Simulation summary

| Formula | Space group | System | Functional | Mean strain normal to the load axis [%] |
|---|---|---|---|---|
| macedonite (lead(II) titanate) | - | +0.5% uniaxial strain along [001] | PBEsol | -0.104 |
| Sc2InGaO6 | P-3m1 | +3% uniaxial strain along [11-20] | PBE | -1.254 |
| MnFe3PdNi3 | P4mm | +1% uniaxial strain along [110] | PBE | -0.358 |
| NiO | R-3m | +2.4% uniaxial strain along [0001] | PBEsol | -0.908 |